Mn replacing Si at the (131) twin boundary of C54-type TiSi2, 2.74 solute atoms nm⁻², cell setting with a shortest and c longest | DFT-LDA | m_Mn, magnetic moment of the Mn solute 2.27 μ_B